Simulation summary

According to AM05, calcium at the magnesium position in hexagonal Mg3Ir2CuIn3 (space group P-62m) (1/9 substitution) has a density of states within about 0.4 eV of the Fermi energy of 0.421 states/eV per atom.